HfZrTiN3 in P-3m1 (P-3m1 ordering, 33% unlike pairs) was studied in PET-OMAD-S (machine-learned potential), where its polycrystalline shear modulus in the Voigt-Reuss-Hill approximation equals 142.0 GPa, its Hill Young's modulus EH equals 357.9 GPa, its highest Γ-point phonon frequency of the simulation cell equals 558.9 1/cm, its ΔE vs. P3m1 order equals 1.314 meV per atom, its polycrystalline Poisson's ratio ν (Hill average) equals 0.260 and its aggregate compressional wave velocity VP equals 6.908 km/s.

Within MACE-MPA-0 (machine-learned potential), MgAl2N2 in R-3m is found to have a polycrystalline shear modulus in the Voigt-Reuss-Hill approximation of 73.95 GPa, a Hill Young's modulus EH of 191.7 GPa, a c11 of 306.0 GPa, a c12 of 87.68 GPa, a c13 of 59.88 GPa and a c33 of 388.9 GPa.

Within MACE-MPA-0 (machine-learned potential), zinc-blende CdS in F-43m is found to have a polycrystalline shear modulus in the Voigt-Reuss-Hill approximation of 14.19 GPa, a Hill Young's modulus EH of 38.98 GPa, a ΔE relative to the WZ phase of 3.93 meV per atom, a polycrystalline Poisson's ratio ν (Hill average) of 0.374, an aggregate compressional wave velocity VP of 3.926 km/s and a transverse acoustic velocity vT in polycrystalline form of 1.764 km/s. When CdS (P63mc) is measured, the shear modulus is 15 GPa and the longitudinal speed of sound is 4.5 km/s (single crystal, 300 K, piezoelectrically active mode). When CdS (hexagonal, P63mc) is measured, the Young's modulus is 42 GPa (293 K, polycrystal average from single-crystal data) and the Poisson's ratio is 0.38 (polycrystal, 293 K). When CdS (hexagonal, class 6mm, P63mc) is measured, the transverse speed of sound is 1800 m/s (piezoelectrically stiffened shear mode v4D).

Cu3NiSb3As5 in Pm was studied in PET-OMat-S (machine-learned potential), where its polycrystalline shear modulus in the Voigt-Reuss-Hill approximation equals 25.81 GPa and its Hill Young's modulus EH equals 70.29 GPa.

TiVW2N2 in C222 was studied in PET-OMat-S (machine-learned potential), where its polycrystalline shear modulus in the Voigt-Reuss-Hill approximation equals 82.35 GPa, its Hill Young's modulus EH equals 220.0 GPa, its highest Γ-point phonon frequency of the simulation cell equals 699.4 1/cm, its ΔE vs. Imm2 order equals -0.661 meV per atom, its polycrystalline Poisson's ratio ν (Hill average) equals 0.336 and its aggregate compressional wave velocity VP equals 5.374 km/s.

Within PET-OMat-S (machine-learned potential), La2CoCuSb4 in P-4m2 is found to have a polycrystalline shear modulus in the Voigt-Reuss-Hill approximation of 26.16 GPa, a Hill Young's modulus EH of 69.17 GPa, a c11 of 111.4 GPa, a c12 of 40.89 GPa, a c13 of 51.61 GPa and a c33 of 77.86 GPa.

Cs2AuAsI6 in P4/mmm was studied in MACE-MPA-0 (machine-learned potential), where its polycrystalline shear modulus in the Voigt-Reuss-Hill approximation equals 8.43 GPa, its Hill Young's modulus EH equals 21.51 GPa, its c11 equals 50.29 GPa, its c12 equals 13.79 GPa, its c13 equals 7.78 GPa and its c33 equals 14.02 GPa.

Within MACE-MPA-0 (machine-learned potential), Li4In2GaSb in R-3m is found to have a polycrystalline shear modulus in the Voigt-Reuss-Hill approximation of 12.02 GPa, a Hill Young's modulus EH of 31.79 GPa, a c11 of 56.18 GPa, a c12 of 21.88 GPa, a c13 of 13.33 GPa and a c33 of 59.73 GPa.